DFT results

According to DFT-r2SCAN, a (201) slab of Pd5Cu2Ga (Pbam) has a vacuum work function of 4.90 eV.
At the DFT-r2SCAN level, TmMg2 (Cmcm) shows a density of 4.81 g/cm³ and a total DOS at the Fermi energy of 0.563 per eV per atom.
At the r2SCANh level, Ba7Al2Se9 (P312) shows a calculated Eg (direct) of 2.41 eV, a calculated SOC-corrected band gap of 2.33 eV and a density of 4.39 g/cm³.
At the a learned potential, on slabs that it relaxed and DFT didn't level, KPt2Ge (I4/mcm) (face: (0 0 1)) shows a Wulff-averaged surface energy from slabs optimized by a machine learning interatomic potential without DFT relaxation of 0.72 J m⁻², a Wulff area fraction of the main facet family from slabs relaxed with a machine-learning potential but not with DFT of 35 %, a flatness of the Wulff polyhedron based on surface slabs relaxed only with a machine-learned force field of 1.55, a Wulff shape elongation (MLIP-relaxed slabs, no DFT relaxation) of 1, an ECS sphericity from MLFF-relaxed slabs without DFT relaxation of 0.94 and a {001} contribution to the surface area of the equilibrium crystal shape (ECS), from slabs optimized with an ML potential rather than DFT of 1 %.
According to DFT-r2SCAN, VMnP (Pnma) has a modulus of rigidity (G) of 115 GPa and a Young modulus of 284 GPa.
At the DFT-PBEsol level, K3Fe2Co10As36 (P-3) shows a bulk modulus B0 of 125 GPa.
According to RPBE, a (001) slab of ordered TiGe0.5Si1.5 (Pmma) (remark: on (001), O next to Ge, H to Ge and Ti) has a dissociative adsorption barrier of gas-phase H2O (RPBE) of 1.14 eV, a RPBE activation energy for H2O* dissociation of 1.20 eV and a H2O dissociation TS energy (RPBE) of 1.14 eV.
At the DFT-r2SCAN level, the (102) surface of TaW2Co2NiB3 (Amm2) shows a surface energy of 2.95 J m⁻².
At the r2SCAN+U+rVV10 level, a (110) slab of copper(I) perrhenate (Fd-3m) shows a surface energy of 0.33 J m⁻².
According to DFT-r2SCAN, a (001) slab of HfTa2C3 (P4/nmm) has a surface energy of 1.71 J m⁻².
According to DFT-r2SCAN, a (110) slab of NiZnSi (F-43m) (non-spin-polarized) has a vacuum work function of 4.72 eV.
At the r2SCAN+rVV10 level, a (110) slab of MgGaIO6 (P42nm) shows an ionization potential (semilocal DFT) of 8.62 eV and a semilocal EA of 6.77 eV.
At the DFT-r2SCAN level, a neutral N vacancy in Zr2Re7N14 (C2221) shows a net moment change per monovacancy (ΔM_vac) of 0.83 Bohr magnetons.
At the DFT-r2SCAN level, a (01-2) slab of La7Sc8ThO24 (P-1) shows a surface energy of 1.20 J m⁻².
At the DFT-PBEsol level, BaSrSn (Pnma) shows an average volume per atom of 39.6 Å³ per atom.
At the r2SCAN+rVV10 level, a (20-21) slab of molybdenum tetraboride (P63/mmc) shows a vacuum work function of 5.25 eV.
At the DFT-HSE06 level, K2TlGaTe4 (I-42m) shows a calculated Eg (direct) of 1.23 eV and a calculated SOC-corrected band gap of 0.82 eV.
According to r2SCAN+rVV10, Al2SbAs (C2) has a bulk modulus B0 of 66 GPa.
At the DFT-r2SCAN level, the (100) surface of Ba16PbPt7O24 (Amm2) shows a surface energy of 0.52 J m⁻².
At the DFT-r2SCAN level, TaGeAs (C2/m) shows a density of 9.93 g/cm³, a decomposition energy (negative if stable) of 135 meV/atom, a cohesive energy of the solid of 5.19 eV per atom and a total DOS at the Fermi energy of 0.28 per eV per atom.
At the DFT-r2SCAN level, HgZn2BeTe4 (P-42m) shows a bulk modulus B0 of 49 GPa.
At the DFT-r2SCAN level, ditantalum pentoxide (I4/mmm) shows a formation enthalpy of -3.05 eV per atom. Experiment gives Ta2O5 (β) a formation enthalpy of -489 kcal/mol (powder, 298.15 K, combustion bomb calorimetry).
According to DFT-r2SCAN, a (210) slab of TlAgMgCdSe4 (P-42c) has a surface energy of 0.43 J m⁻².
According to DFT-r2SCAN, PdAu6Cd (I4/mmm) has a density of 16.72 g/cm³, a decomposition energy (negative if stable) of 12 meV/atom, a cohesive energy of the solid of 3.35 eV per atom and a total DOS at the Fermi energy of 0.30 per eV per atom.
According to DFT-r2SCAN, Ni8Zn3GeSi12 (P1) (remark: 41% if the elements aren't told apart) has a Wulff area fraction of the main facet family of 16 %.
At the DFT-r2SCAN level, La3Mg3HfTaO12 (Fddd) shows a density of 6.36 g/cm³, a decomposition energy (negative if stable) of 16 meV/atom and a cohesive energy of the solid of 6.73 eV per atom.
At the r2SCAN+rVV10 level, a (103) slab of BaPd2Bi2 (P21/m) shows a surface energy of 0.81 J m⁻².
At the r2SCANh level, Si9O4N6 (P21) shows a formation enthalpy of -1.64 eV per atom.
At the DFT-r2SCAN level, BaRuIn3 (Pm-3m) shows a magnetic moment per atom of 0.11 μB per atom.
According to DFT-r2SCAN, ZnSn3O7 (P-1) has a bulk modulus B0 of 180 GPa.
According to RPA, on RPBE's structures, a (001) slab of ZrGa (I41/amd) (sites: 1) has a RPA adsorption energy of H of -0.47 eV, a RPA adsorption energy of N of -0.86 eV and a RPA adsorption energy of H relative to that of N of 0.39 eV.
According to DFT-HSE06, ordered CsLiSe0.5S0.5 (P4/nmm) has a formation enthalpy of -1.28 eV per atom.